DFT results

hexagonal Na₂S (sodium sulphide) (P6₃mc, #186) by DFT (PBEsol) -> theoretical VBM–CBM gap 2.1 eV